Computed values

compound	case	functional	remark	¹¹⁵In quadrupole coupling C_Q (eQV_zz/h) [MHz]
amorphous InGaZnO4	In atom (bonded to 5 O and 1 H; to 6 O without the defect; 2.03 Å from the defect) at an O vacancy holding two H (charge 0; as two H on metals; the missing O was bonded to 2 In, 1 Ga and 1 Zn; nearest metals Ga at 2.1 Å, In at 2.2 Å, Zn at 2.3 Å, In at 2.5 Å and Zn at 3.2 Å)	LAK on r²SCAN geometries	such values missed their lab check, which had only other elements; a learned potential made the glass	157